Calculated properties

| Formula | Symmetry | System | Method | Remark | Result |
|---|---|---|---|---|---|
| W2C (ditungsten carbide) | P-31m | Hf replacing W | r2SCAN | - | Hf Bader charge 1.67 e; Hf site moment, m(Hf) 0 Bohr magnetons; V_rel 3.9 Å3; minimum Hf-C distance 2.18 angstrom |
| reaction Rh(CH2CHCH2)(CO)2* → Rh(CH2CCH2)(CO)2* + H* on Si-terminated MnP-type RhSi(011) (axes b < a < c) precovered with 3.8 N(CH3)2 per nm² | - | periodic surface cell of 1.58 square nanometres | harmonic transition-state theory on r2SCAN+rVV10//rev-vdW-DF2 | the same calculation in rev-vdW-DF2 missed its lab check on clean surfaces' barriers; the barrier may be too low, as DFT didn't follow the whole path; may be too fast, as any rise to the separated fragments isn't counted | log10 of the rate constant of the forward reaction in s⁻¹ at 200 °C -5.2; log10 of the rate constant of the forward reaction in s⁻¹ at 300 °C -1.9; log10 of the rate constant of the forward reaction in s⁻¹ at 400 °C 0.5; common logarithm of the reaction probability per surface collision from the gas phase at 300 °C, layer blocking not included -0.5 |
| diamond (carbon) | - | substitutional Al adjacent to substitutional B, charge -1, spin 1/2, about C3v symmetry, nucleus: C with 4 C at 1.51 to 1.56 Å, 4.23 Å from the atom with the most spin, mean of 3 alike | PBEsol on HSE06 geometries | - | A_iso(¹³C) 2.95 MHz; ¹³C anisotropic hyperfine parameter b (A∥ = a + 2b) 1.29 MHz; spin-up minus spin-down electron count in the atom's Voronoi cell 0.008 electrons |
| bare, unpassivated (001) surface of the monoclinic polymorph of HfO2 | - | N atom (in C2H6N; bonded to 2 C, and to Hf of the surface) of reacted SiH(NMe2)3 (split into C4H13N2Si (on Hf and O) and C2H6N (on Hf)), adsorbed at an areal density of 0.95/nm² | PBEsol ΔSCF on r2SCAN+rVV10 geometries | not checked against measurements; the surface is metastable, as it has a lower form; other products may be lower | N 1s core-level shift (CLS) referenced to N with 2 C and one Si as bonded neighbors in the free tris(dimethylamino)silane (3DMAS) molecule -0.75 eV |
| RuSi (ruthenium monosilicide) | Pm-3m | Os replacing Ru | RPBE on r2SCAN geometries | not checked against measurements | heat of solution of osmium (references: bulk Os and bulk Ru) 0.60 eV |
| an O vacancy near the interface of amorphous Al2O3 on amorphous SiO2 | - | 6.1 Å into the amorphous SiO2 from interface 1, total charge 0, reaction: among the atoms of Si-Si + H2O, a step that breaks O-H and forms Si-H | HSE06 | one path at one site in one model; may include a change elsewhere in the stack; not checked against measurements | energy of the reaction-path end point relative to the neutral site and H2O at infinite separation -3.78 eV |
| H-covered 4H-SiC(11-20) | - | neutral O atom on C's site, 1.07 nm² cell | r2SCAN+rVV10 | its k-points omit Γ, so the gap may be too wide; the dopant has lost some of that site's bonds | highest occupied level of the slab (with O in the third atomic layer, relative to vacuum) -4.39 eV; lowest unoccupied level of the slab (with O in the third atomic layer, relative to vacuum) -1.93 eV |
| amorphous InGaZnO4 with 6.9 OH/nm² | - | band of the torsion of OH bonded to Ga (mixed with the rock of CH3 bonded to Sn; one mode per cell) at the reacting site after the step O-SnMe3* + H2O → O-SnMe2(OH)* + CH4 (earlier: SnMe4 binds at O-H and loses Me as CH4), slab model with a cell area of 1.2 nm² | r2SCAN+rVV10 | not checked against measurements; one small patch, and a learned potential made the glass; the product may have lower forms | out-of-plane IR intensity per cell 22 km/mol |
| freestanding (110)-oriented tetragonal ZrO2 (P42/nmc) thin film with a thickness of 8 cation layers | - | indices for (a, b, c) = (3.6, 3.6, 5.2) Å, 2 H2O(ads) per 26 Å² on each side | HSE06 on r2SCAN+rVV10 geometries | not checked against measurements; the bare film is only metastable; sensitive to the arrangement of H | shift in bulk-based ionization potential from the bare-slab value (averaged over both surfaces) -2.08 eV |
| gaseous BiPh3 | - | name: triphenylbismuth | G0W0@ωB97X-D3(BJ)//ωB97X-D3(BJ) | not checked against measurements | binding energy of occupied level 20, counted from the highest, with levels of like energy grouped 23.4 eV; binding energy of occupied level 21, counted from the highest, with levels of like energy grouped 26.1 eV |
| reactant complex (RC) for RhCl(PF3)2 + CH3CH(CH3)OH → Rh(CH3CH(CH3)O)(PF3)2 + HCl (protolysis, gas phase) | - | S = 0 | PW6B95-D3(BJ)//ωB97X-D3(BJ) | not checked against measurements | relative enthalpy at 298 K (vs. separated reactants) -116.1 kJ/mol |
| Hf0.5Zr0.5O2:(La,V) in the polar Pca2₁ phase, on 9.38% and 9.38% of cation sites respectively | - | unstressed, disorder represented by a single Hf13Zr13La3V3O64 quasirandom cell | PBEsol | the polar phase is strongly distorted | orientationally averaged static dielectric constant, clamped cell 33.7; clamped static relative permittivity along a (long axis) 24.9; low-frequency dielectric constant along [010], clamped cell 34.1; polar-axis (c) static dielectric constant, strain-clamped 41.9 |
| ordered Hf0.5Zr0.5O2 | Pc | La replacing Zr adjacent to W replacing Hf, polar orthorhombic phase, Hf and Zr in alternate (001) planes, charge -1, spin 1, about C1 symmetry, nucleus: Zr with 7 O at 2.04 to 2.25 Å, 3.43 Å from the atom with the most spin | PBEsol on HSE06 geometries | hardly checked against measurements for such a metal; the isotropic part is numerically unsure by about 3 MHz; the isotropic part lacks core polarization | a_iso(⁹¹Zr) -6.83 MHz |
| IrCp(cod)/N2H4 thermal ALD process for Ir on Ir(211) | - | doses: 10 Pa for 2 s then 100 Pa for 10 s, with 5 s purges, cod: 1,5-cyclooctadiene | a mean-field microkinetic model on RPBE//rev-vdW-DF2 (worse than guessing on published processes) | this model missed its lab check; every site acts as a step edge in the model; the precursor already loosens a ligand as it lands; the model has no sink for the precursor's carbon, so any that stays limits growth; self-limited growth | net growth per cycle of iridium at a deposition temperature of 300 °C 0.46 atoms/nm²; net growth per cycle of iridium at a deposition temperature of 400 °C 0.25 atoms/nm² |
| h-BN | P63/mmc | Si on B's site next to Si on B's site, at the measured lattice, charge +1, spin 1/2, about C1 symmetry, nucleus: B with 3 N at 1.43 to 1.46 Å, 2.63 Å from the atom with the most spin | DD-PBE0 on HSE06 geometries | - | ¹¹B Fermi contact term A_iso -1.59 MHz; axial part b of the boron-11 hyperfine tensor (where A∥ = a + 2b) 0.58 MHz; ¹¹B quadrupolar coupling constant C_Q 3.70 MHz; spin-up minus spin-down electron count in the atom's Voronoi cell 0.005 electrons |
| amorphous InZnO_x (In/Zn = 1/2) | - | O atom (bonded to 3 In and 1 Zn; to 2 In and 1 Zn without the defect; 3.34 Å from the defect) at an O vacancy holding two H (charge 0; as two H on metals; the missing O was bonded to 1 In and 3 Zn; nearest metals Zn at 1.8 Å, In at 1.8 Å, Zn at 2.2 Å, Zn at 2.7 Å and In at 3.2 Å) | r2SCAN | not checked against measurements; a learned potential made the glass; with the core hole its sign may differ | initial-state O 1s core-level binding energy shift relative to the O average in the defect-free film 0.20 eV; defect-induced initial-state shift in the O 1s binding energy of the same atom -0.01 eV |
| (101) surface of α-cristobalite SiO2 with 4.9 Q³ silanols/nm² | - | band of the O-H stretch of OH bonded to Mg and Si (one mode per cell) at the reacting site after the step O-SiMe3* + MgCp2 → O-Mg(C5H5)* + Si(C5H5)Me3 (earlier: SiMe3(NMe2) binds at O-H and loses NMe2 as HNMe2), slab model with a cell area of 1.6 nm² | PBEsol | such values missed their lab check in r2SCAN+rVV10; the product may have lower forms | harmonic vibrational frequency 3640 cm⁻¹ |
| decomposition of *HCOOH to *HCO and *OH on CO-modified Ru(0001) (CO coverage 5.9 nm⁻²) | - | periodic surface cell of 1.02 square nanometres | r2SCAN+rVV10//rev-vdW-DF2 | not checked against measurements; an adsorbed state may be short-lived | ΔE_rxn (species adsorbed separately) -0.44 eV |
| adsorbate-free Co (0001) facet | - | C atom (bonded to 2 H, N and C) of intact adsorbed BuNH2, adsorbed at an areal density of 1.19/nm² | PBEsol ΔSCF on r2SCAN+rVV10 geometries | not checked against measurements; the hole is probably overscreened in this small cell | core-level C 1s binding-energy shift (relative to C bonded to 2 H, N and C in gaseous BuNH2, after adding the adsorbate-free surface's work function) -0.31 eV |
| Te-site-doped 2H-MoTe2 (P63/mmc) with an atomic ratio As/(Te + As) of 1% (2.6×10²⁰ cm⁻³) | - | bulk layered material, ordered neutral dopants, lattice constants fixed at pristine r2SCAN+rVV10 values, SOC neglected | LAK on r2SCAN+rVV10 geometries | the same calculation in HSE06 missed its lab check | m*_opt along c (rigid-band model of the undoped host at the same hole density) 1.71 mₑ; m*_opt ⊥ c (rigid-band model of the undoped host at the same hole density) 0.971 mₑ |
| C_O point defect close to the interface of amorphous Al2O3 on amorphous InGa3Zn2O8 | - | 1.0 Å from interface 1 on the amorphous InGa3Zn2O8 side | TASK | one site in one model; the glass itself may hold the carrier; includes a wider rearrangement of the stack; an unsure charge correction; the same calculation in HSE06 missed its lab check | Fermi level above the amorphous InGa3Zn2O8 VBM at which charge states +6 and 0 have equal formation energy 2.07 eV |
| the aqueous cleavage of the Si-Si bond of Si(SiH3)(OH)2-SiH3 (a cluster model of silicon) by HF | - | no further explicit waters, etchant at 1 mol/L, direct path with no adduct | DLPNO-CCSD(T)/CBS//B3LYP-D4 plus ωB97M-V/SMD solvation | this method missed its lab check; the change with temperature is unreliable | log10 of the reaction rate per bond in 1/s from the Eyring equation at 80 °C with 1 M etchant -12.9 |
| SiH3Cl* → SiH2Cl* + H* elementary reaction on Si-terminated CoSi2 ((111) facet) with 3.4 ethylcyclopentadienyl groups per nm² preadsorbed | - | periodic surface cell of 1.49 square nanometres | r2SCAN+rVV10//rev-vdW-DF2 | the same calculation in rev-vdW-DF2 missed its lab check on clean surfaces' barriers; the layer has a lower arrangement that the search missed; the clean surface's cell may differ in width; DFT didn't follow the whole path; the clean surface's value is doubtful; it binds differently on the clean surface | ΔE_TS relative to the clean surface (gas-phase reference for both) 0.92 eV |
| CH3OH adsorbed on the (321) face of molybdenum already covered with 2.4 cyclopentadienyl ligands per square nanometer | - | periodic surface cell of 1.67 square nanometres | optB88-vdW//rev-vdW-DF2 | the same calculation in rev-vdW-DF2 missed its lab check on clean surfaces; the layer has a lower arrangement that the search missed | adsorption energy ΔE_ads (exothermic negative) -0.68 eV |